DFT results

Within RPBE-D3//r2SCAN+rVV10, hexafluorobutadiene adsorbed on hydroxylated wurtzite ZnO(10-10), with 3.0 terminal OH, 3.0 bridging OH and 3.0 H2O per nm² (coverage 0.75 per nm², intact) (remark: not checked against measurements; at best metastable, as a reacted form is lower in r2SCAN+rVV10) is found to have an adsorption energy, defined as E(adsorbate/surface) − E(surface) − E(free adsorbate) of -0.36 eV.